formula; space group; case; functional; remark; result
alpha-Al₂O₃; R3̄c, #167; Zn–H defect pair (Zn_Al–Hᵢ), spin state with total moment 0 μB for defect charge 0 and 1 μB for defect charge -1, metastable form of the defect at charge -1; HISS; "one charge is never the lowest (negative U); one vibration describes it poorly; such values missed their lab check"; "Huang-Rhys parameter for charge state 0, from the relaxed geometry of charge state -1 42; 1D effective phonon energy ħΩ, charge 0, 0/-1 CCD 121 meV; 1D effective phonon energy ħΩ, charge -1, 0/-1 CCD 61 meV"
alpha-Ga₂O₃; -; F in an interstitial position, direction-averaged, q = -1, n_def = 1e20 cm⁻³, carrier-phonon scattering not included; HSE06 (partly with r2SCAN force constants) + T-matrix and Boltzmann transport; "the same calculation in r2SCAN missed its lab check on dopants that give free carriers; the defect's scattering is probably a little low"; "lattice thermal conductivity at room temperature with a boundary scattering length of 20 nm 5.32 W m-1 K-1; lattice thermal conductivity at room temperature with a boundary scattering length of 100 nm 8.00 W m-1 K-1; lattice thermal conductivity at room temperature with a boundary scattering length of 1000 nm 11.6 W m-1 K-1"
amorphous In-Zn oxide (In:Zn = 1:3); -; "O atom (bonded to 1 In and 2 Zn; to 1 In and 3 Zn without the defect; 3.43 Å from the defect) at an O vacancy with one H 3.2 Å away (charge -1; as H on metal; the missing O was bonded to 4 Zn; the metals nearest to the vacant site are Zn at 1.5 Å, Zn at 1.6 Å, Zn at 2.0 Å, Zn at 2.7 Å and Zn at 3.2 Å)"; LAK on r2SCAN geometries; "such values missed their lab check; a learned potential made the glass; it may ionize in a larger cell; metals trap two of the electrons, and in HSE06 such forms are almost never as stable as charge +1"; ¹⁷O quadrupolar coupling constant C_Q 3.41 MHz
non-crystalline In–Ga–Zn oxide with [In]:[Ga]:[Zn] = 2:1:2; -; "O atom (neighbours Zn at 1.96 Å (which has 4 O), Ga at 2.04 Å (5 O), In at 2.11 Å (6 O), Zn at 2.24 Å (5 O); 3.94 Å from the defect) at an O vacancy holding two H (charge 0; as two H on metals; the missing O was bonded to 2 In and 1 Zn; nearest metals Zn at 2.0 Å, In at 2.1 Å, Zn at 2.9 Å, In at 3.1 Å and Zn at 3.4 Å)"; LAK on r2SCAN geometries; "such values missed their lab check; a learned potential made the glass; includes a lasting rearrangement of the glass"; "¹⁷O quadrupolar coupling constant C_Q 2.85 MHz; electric field gradient asymmetry parameter 0.66"
surface reaction SiHCl₃* → SiHCl₂* + Cl* on the silicon-terminated (111) face of C54-phase TiSi₂ at an initial CH₃CH(CH₃)O coverage of 4.4 per nm²; -; slab cell with a surface area of 1.36 nm²; optB88-vdW//rev-vdW-DF2; "the same calculation in rev-vdW-DF2 missed its lab check on clean surfaces' barriers; the surface itself rearranges; the layer rearranges into a higher form than its reference, and a lower one may exist; an adsorbed state may be short-lived; the layer has a lower arrangement that the search missed; counts from the reactant's rearranged layer; the search may have missed a lower arrangement of the layer; the barrier may be too low, as DFT didn't follow the whole path; a lower path may have been missed"; activation barrier for the back reaction starting from separately adsorbed products 0.95 eV
TiC; Fm-3m; S trapped at a vacancy of Ti, S next to 5 Ti and 6 C, host C displaced off the lattice sites; r2SCAN; -; "closest S-Ti contact 2.29 Å; closest S-C contact 2.59 Å; S–vacancy distance (vacancy on the nearest ideal C site) 0.00 Å; distance from S to the nearest Ti vacancy 2.2 Å"
V_Ga near the SiO₂/(11̄00)-oriented GaN interface; -; interface 2, 1.5 Å into GaN, 4×N coordination; TASK; "one site in one model; not converged with the cell's size; the same calculation in HSE06 missed its lab check"; defect transition level (-2/-3) above E_V of GaN 2.18 eV
MoBr₄/SiH₂I₂ thermal ALD process for MoSi₂ on Si-terminated hexagonal MoSi₂(101̄1); -; doses: 10 Pa for 2 s then 100 Pa for 10 s, with 5 s purges; a mean-field microkinetic model on optB88-vdW//rev-vdW-DF2 (worse than guessing on published processes); "this model missed its lab check; growth from the precursor alone may be false; some by-products' volatility is assumed; saturation is unsure, as dense layers rebuild the surface; a dose's limit may be the assumed depth at some temperatures"; "lowest deposition temperature within the ALD window, scanned from 50 to 400 °C 350 °C; maximum ALD window temperature in a 50–400 °C scan 400 °C"